Calculated properties

| Crystal | Space group | Case | Theory | Ionization energy [eV] | expt. |
|---|---|---|---|---|---|
| danburite (CaSi2B2O8) | - | (001) surface plane, outermost layer Si2O2, subsurface O, from the bulk band edges | r2SCAN | 7.88 | - |
| CsB9H14(100) slab | P-1 | outermost layer H (out of BH), subsurface 2 H (out of B2H5), half a layer of H, half a layer of H, B2H3 (out of B2H5), B, B (out of BH) and BH, from the bulk band edges | HSE06 | 6.45 | - |
| cubic Be3N2(110) slab | - | outermost layer Be2N, subsurface Be2N2, from the bulk band edges | HSE06 | 5.86 | - |
| Sr2GaSbO6 | I4/m | (100) surface, ending in 2 O over Sr2GaSbO2, from the bulk band edges | r2SCAN | 7.02 | - |
| BiRhO3(011) slab | Pnma | outermost layer half a layer of Rh, subsurface O and Bi, from the bulk band edges | r2SCAN | 4.30 | - |
| Ba2BiSbO6(20-1) slab | C2/m | outermost layer half a layer of Bi, subsurface BaO2, from the bulk band edges | r2SCAN | 3.49 | - |
| foordite SnNb2O6(100) slab | - | outermost layer half a layer of Sn, subsurface O, from the bulk band edges | HSE06 | 5.50 | - |
| AgNb2PS10(110) slab | C2/c | outermost layer S, subsurface AgS3, P, Ag and S, from the bulk band edges | r2SCAN+rVV10 | 5.54 | - |
| KAlH4P4O14 | P-1 | (-122) surface, ending in H (out of HPO) over HO2 (out of HPO6), HPO, PO4 (out of HPO6), KAl, HPO6, PO (out of HPO) and HPO, from the bulk band edges | r2SCAN+rVV10 | 7.14 | - |
| Ti2Ru3As2(10-11) slab | R3m | outermost layer Ti, subsurface Ru, As, Ru, Ti and Ru, from the bulk band edges | HSE06 | 3.25 | - |
| cubic GeTe(311) slab | Fm-3m | outermost layer half a layer of Ge, subsurface Te, from the bulk band edges | r2SCAN+rVV10 | 4.46 | - |
| AlN | Fm-3m | (110) surface, ending in AlN over AlN, from the bulk band edges | HSE06 | 5.86 | AlN (P63mc): ionisation energy = 9.5 eV (air-exposed epitaxial film, unchanged after sputter and anneal, synchrotron ARUPS) |
| SrSc2S4 | Pnma | (001) surface, ending in S over Sr, from the bulk band edges | r2SCAN | 5.77 | - |
| PbS | Cmcm | (111) surface, ending in PbS over PbS, from the bulk band edges | r2SCAN+rVV10 | 4.99 | PbS (Fm-3m): ionisation energy = 5 eV (photoemission threshold) |
| Rb2Co3S4 | Ibam | (112) surface, ending in half a plane of Co over RbS, from the bulk band edges | r2SCAN | 4.12 | - |
| CsBC3BrF9(100) slab | P213 | outermost layer F, subsurface 2 F, F and CF, from the bulk band edges | HSE06 | 8.40 | - |
| Ag2GaBS4(101) slab | I-4 | outermost layer S, subsurface B, from the bulk band edges | r2SCAN | 6.13 | - |
| CuGa4AlTe8(101) slab | P-42m | outermost layer 2 Te, subsurface 2 Ga, from the bulk band edges | r2SCAN+rVV10 | 5.15 | - |
| Sr3CoRuO6(100) slab | C2/c | outermost layer O, subsurface SrCo, from the bulk band edges | r2SCAN+U | 3.84 | - |
| Mg2MnTe3(33-1) slab | Cc | outermost layer Mg2MnTe3, subsurface Mg2MnTe3, from the bulk band edges | r2SCAN+rVV10 | 5.95 | - |
| Sr3IrO6(11-20) slab | R-3 | outermost layer SrO (out of SrO2), subsurface SrO2, 2 O, 2 Ir, 2 O, SrO2, SrO2 and 2 Sr, from the bulk band edges | r2SCAN | 4.25 | - |
| SnGeTe2(10-14) slab | R-3m | outermost layer SnGeTe2, subsurface SnGeTe2, from the bulk band edges | r2SCAN+rVV10 | 4.05 | - |
| GaAl4Sb5(110) slab | Imm2 | outermost layer half a layer of Ga, subsurface Sb, from the bulk band edges | HSE06 | 5.01 | - |
| Sr3Sc2O6 | I4/mmm | (103) surface, ending in Sr over 2 O, from the bulk band edges | HSE06 | 4.12 | - |